crystal	symmetry	theory	remark	result
Ba1 Cu2 O5 Y1	P4/mmm	DFT (r2SCAN)	-	avg. Bader charge (Ba) 1.58 e; avg. Bader charge (Y) 2.25 e; avg. Bader charge (Cu) 1.22 e; avg. Bader charge (O) -1.25 e
Mo1 Pd6 Pt2	C2/m	DFT (r2SCAN)	-	avg. Bader charge (Mo) 1.24 e; avg. Bader charge (Pd) -0.07 e; avg. Bader charge (Pt) -0.40 e
Sn1 Ta2 V3	P63/mmc	DFT (r2SCAN)	metallic, and in good metals electrons carry most of the heat	K/μ 3.79; longitudinal sound velocity 4.80 km s⁻¹; sound velocity vT (shear mode) 2.12 km s⁻¹; average acoustic velocity 2.39 km s⁻¹; θ_Debye 282 K; glass limit of κ_lat 0.79 W/(m K)
As2 Au2 K1 Rb3	Pm	r2SCAN+rVV10 shifted to the HSE06 gap	-	calculated E_onset − Eg 0.46 eV; direct absorption onset at α = 10 μm⁻¹ 2.40 eV; direct contribution to the absorption coefficient at 589 nm 1.3 per μm; ideal solar cell efficiency η (thickness L = 0.5 μm, direct absorption) 20.2 %
Ac3 Hf1 O8 Rb3	R-3m	DFT (r2SCAN)	-	5d-projected electron count per Hf site in the occupied bands 1.7; mean energy of the filled hafnium 5d states measured from the valence band edge -2.17 eV; 2p-projected electron count per O site in the occupied bands 4.9; mean energy of the filled oxygen 2p states measured from the valence band edge -1.35 eV
Pa1 Pd6 Tl1	P4/mmm	DFT (r2SCAN)	-	resistivity × MFP, worst axis 92.0 ×10⁻¹⁶ Ω m²
InSnS2Br	P21/m	r2SCAN+rVV10	-	zz component of the Br electric-field-gradient tensor in its principal axis system 34.1 ×10²¹ V/m²; bromine electric field gradient (EFG) asymmetry parameter 0.07; magnitude of CQ(Br) 255 MHz; position of the highest-frequency peak in the bromine NQR spectrum 127 MHz
Ti3SiC	Cmcm	DFT (r2SCAN)	-	shortest Ti–C distance 2.12 Å; shortest Ti–Si distance 2.62 Å
Cd1 Li1 O5 Pu1	C2/c	DFT (r2SCAN)	-	shortest Pu–O distance 1.83 Å; shortest Li–O distance 1.94 Å; shortest Cd–O distance 2.09 Å
Co1 Fe2	Cmmm	DFT (r2SCAN)	-	elastic shear modulus 107 GPa; Young's modulus 271 GPa; Poisson's ratio 0.27; theoretical density 8.25 g/cc; bulk modulus of elasticity 197 GPa; universal anisotropic index 0.46
C1 Ga1 Hf3 N1	P-3m1	DFT (r2SCAN)	-	zz component of the N electric-field-gradient tensor in its principal axis system -0.58 ×10²¹ V/m²; nitrogen electric field gradient (EFG) asymmetry parameter 0.00; magnitude of CQ(N) 0.288 MHz; position of the highest-frequency peak in the nitrogen NQR spectrum 0.216 MHz
F6 Li2 Re1	P42/mnm	DFT (r2SCAN)	-	effective mass of holes in the a–b plane 6.9 mₑ